Simulation summary

When the reaction SiH(CH3)3* → Si(CH3)3* + H* on Mo(110) precovered with 10.7 O per nm² (1.12 nm² cell) is calculated with harmonic transition-state theory on optB88-vdW//rev-vdW-DF2 (remark: the same calculation in rev-vdW-DF2 missed its lab check on clean surfaces' barriers; the layer has a lower arrangement that the search missed; the barrier may be too high, as the path starts above the reactants' lowest state; the saddle has no imaginary mode on a rigid slab; any barrier to entering the layer is left out; may be too fast, as any rise to the separated fragments isn't counted), the log10 of the reactive sticking coefficient at 300 °C, neglecting site blocking by the layer is -1.8.

We ran harmonic transition-state theory on optB88-vdW//rev-vdW-DF2 on the reaction Co(CO)3(NO)* → Co(CO)2(NO)* + CO* on Co(0001) (remark: the same calculation in rev-vdW-DF2 missed its lab check on barriers; the barrier may be far too high, as the top wasn't joined to the reactant; it probably has a faster way to split; no saddle, as the path falls straight to the products) and found that its log10 of the reactive sticking coefficient at 300 °C is 0.0.

When the reaction N2H4* → NH2NH* + H* on Rh(211) precovered with 1.7 hfac per nm² (1.78 nm² cell, hfac: hexafluoroacetylacetonate) is calculated with harmonic transition-state theory on rev-vdW-DF2 (remark: this method missed its lab check on clean surfaces' barriers; the layer has a lower arrangement that the search missed; the barrier may be too high, as the path starts above the reactants' lowest state; the layer rearranges into a higher form than its reference, and a lower one may exist; the search may have missed a lower arrangement of the layer; any barrier to entering the layer is left out), the log10 of the reactive sticking coefficient at 300 °C, neglecting site blocking by the layer is 0.0.

When the reaction Cu(P(CH3)3)(acac)* → Cu(CH3C(O)CHC(CH2)O)(P(CH3)3)* + H* on Al-terminated θ-CuAl2(001) precovered with 21.9 Cu per nm² (1.83 nm² cell, acac: acetylacetonate) is calculated with harmonic transition-state theory on rev-vdW-DF2 (remark: this method missed its lab check on clean surfaces' barriers; the surface itself rearranges; counts from the reactant's rearranged layer; the top may be too high, as its layer is in a higher form than the reactant's; the layer is metastable; may be too fast, as any rise to the separated fragments isn't counted), the log10 of the reactive sticking coefficient at 300 °C is 0.0.

We ran harmonic transition-state theory on RPBE//rev-vdW-DF2 on N2H4* dissociation to NH2NH* + H* on Cl/Ir(111) with 7.8 Cl atoms/nm² (lateral cell area: 1.03 nm²) (remark: the barrier may be too high, as the path starts above the reactants' lowest state; the layer rearranges into a higher form than its reference, and a lower one may exist; the search may have missed a lower arrangement of the layer; any barrier to entering the layer is left out) and found that its log10 of the reactive sticking coefficient at 300 °C, neglecting site blocking by the layer is -11.3.

We ran harmonic transition-state theory on RPBE//rev-vdW-DF2 on the reaction Ru(EtCp)2* → Ru(EtCp)* + (EtCp)* on Al-terminated RuAl(100) precovered with 1.9 CH3CH(CH2)CH3 per nm² (lateral cell area: 1.61 nm²) (remark: the path may rise further; only an estimate, as no saddle converged; may be too fast, as any rise to the separated fragments isn't counted) and found that its log10 of the reactive sticking coefficient at 300 °C, neglecting site blocking by the layer is -40.0.

When the dissociation of adsorbed RhF6 into adsorbed RhF5 and F on C2H5-precovered Al/Rh-terminated RhAl(110) (4.0 C2H5/nm²) (lateral cell area: 1.01 nm²) is calculated with harmonic transition-state theory on r2SCAN+rVV10//rev-vdW-DF2 (remark: the same calculation in rev-vdW-DF2 missed its lab check on clean surfaces' barriers; the layer rearranges into a higher form than its reference, and a lower one may exist; any barrier to entering the layer is left out; may be too fast, as any rise to the separated fragments isn't counted), the log10 of the reactive sticking coefficient at 300 °C, neglecting site blocking by the layer is 0.0.

When HCOOH* → CHOH* + O* on EtCp-precovered Ru(10-15) (1.8 EtCp/nm²) (lateral cell area: 1.69 nm²) is calculated with harmonic transition-state theory on optB88-vdW//rev-vdW-DF2 (remark: the same calculation in rev-vdW-DF2 missed its lab check on clean surfaces' barriers; any barrier to entering the layer is left out), the log10 of the reactive sticking coefficient at 300 °C, neglecting site blocking by the layer is -0.1.

We ran harmonic transition-state theory on rev-vdW-DF2 on the reaction AlH3(N(CH3)3)* → AlH2(N(CH3)3)* + H* on Al-terminated Al3Ti(110) precovered with 7.1 CH3 per nm² (lateral cell area: 1.4 nm²) (remark: this method missed its lab check on clean surfaces' barriers; the layer has a lower arrangement that the search missed; the layer rearranges into a higher form than its reference, and a lower one may exist; the search may have missed a lower arrangement of the layer; the layer is metastable; may be too fast, as any rise to the separated fragments isn't counted) and found that its log10 of the reactive sticking coefficient at 300 °C, neglecting site blocking by the layer is -0.7.

We ran harmonic transition-state theory on RPBE//rev-vdW-DF2 on the reaction Ni(iPr-amd)2* → Ni(iPr-amd)* + iPr-amd* on Ni/Si-terminated NiSi(111) precovered with 2.6 Si per nm² (1.54 nm² cell, iPr-amd: N,N'-diisopropylacetamidinate) (remark: the path may rise further; only an estimate, as no saddle converged; may be too fast, as any rise to the separated fragments isn't counted) and found that its log10 of the reactive sticking coefficient at 300 °C is -20.3.

We ran harmonic transition-state theory on optB88-vdW//rev-vdW-DF2 on H transfer to the surface (Si3H8* → SiH3SiHSiH3* + H*) on the Si-terminated NbSi2(10-12) slab with a preadsorbed Cl layer of 9.1 atoms nm⁻² (lateral cell area: 1.53 nm²) (remark: the same calculation in rev-vdW-DF2 missed its lab check on clean surfaces' barriers; the layer has a lower arrangement that the search missed; the barrier may be too high, as the path starts above the reactants' lowest state; the surface itself rearranges; the layer rearranges into a higher form than its reference, and a lower one may exist; the search may have missed a lower arrangement of the layer; may include a further rebuilding of the surface) and found that its log10 of the reactive sticking coefficient at 300 °C, neglecting site blocking by the layer is -20.3.

We ran harmonic transition-state theory on RPBE//rev-vdW-DF2 on Al(CH3)2Cl* → Al(CH3)Cl* + CH3* over CoAl(110) terminated by Al and Co, Cl precoverage 6.6 nm⁻² (lateral cell area: 0.91 nm²) (remark: may include the slab's own magnetism; the program warned about an electronic state; the layer rearranges into a higher form than its reference, and a lower one may exist; any barrier to entering the layer is left out; may be too fast, as any rise to the separated fragments isn't counted) and found that its log10 of the reactive sticking coefficient at 300 °C, neglecting site blocking by the layer is -21.0.

We ran harmonic transition-state theory on r2SCAN+rVV10//rev-vdW-DF2 on the reaction Si3H8* → SiH3SiH2* + SiH3* on Ru/Si-terminated CsCl-type RuSi(110) precovered with 7.2 Cl per nm² (lateral cell area: 0.97 nm²) (remark: the same calculation in rev-vdW-DF2 missed its lab check on clean surfaces' barriers; the surface itself rearranges; the layer rearranges into a higher form than its reference, and a lower one may exist; any barrier to entering the layer is left out; only an estimate, as no saddle converged) and found that its log10 of the reactive sticking coefficient at 300 °C, neglecting site blocking by the layer is 0.0.

We ran harmonic transition-state theory on r2SCAN+rVV10//rev-vdW-DF2 on the cleavage of SiH2I2* into SiH2I* and I* on the (100) face of Co/Si-terminated CoSi predosed with 3.2 Me-amd per square nanometre (1.56 nm² cell, Me-amd: N,N'-dimethylacetamidinate) (remark: the same calculation in rev-vdW-DF2 missed its lab check on clean surfaces' barriers; the layer has a lower arrangement that the search missed; the saddle has no imaginary mode on a rigid slab; any barrier to entering the layer is left out; the saddle is mainly another motion than the bond's breaking; the slab's lower magnetic state isn't used) and found that its log10 of the reactive sticking coefficient at 300 °C, neglecting site blocking by the layer is -2.8.

When the SiHCl3* → SiCl3* + H* step on Si-terminated TaSi2(10-12) at a CH3 precoverage of 7.9 nm⁻² (lateral cell area: 1.53 nm²) is calculated with harmonic transition-state theory on optB88-vdW//rev-vdW-DF2 (remark: the same calculation in rev-vdW-DF2 missed its lab check on clean surfaces' barriers; the layer has a lower arrangement that the search missed; the surface itself rearranges; the barrier may be too low, as DFT didn't follow the whole path; may be too fast, as any rise to the separated fragments isn't counted), the log10 of the reactive sticking coefficient at 300 °C, neglecting site blocking by the layer is -7.8.

We ran harmonic transition-state theory on r2SCAN+rVV10//rev-vdW-DF2 on the reaction NiCp(NO)* → Ni(cyclo[CCHCHCHCH])(NO)* + H* on Ni-terminated δ-Ni2Si(100) (axes b < a < c) precovered with 2.9 N(CH3)2 per nm² (lateral cell area: 1.05 nm²) (remark: the same calculation in rev-vdW-DF2 missed its lab check on clean surfaces' barriers; the surface itself rearranges; may be too fast, as any rise to the separated fragments isn't counted) and found that its log10 of the reactive sticking coefficient at 300 °C, neglecting site blocking by the layer is 0.0.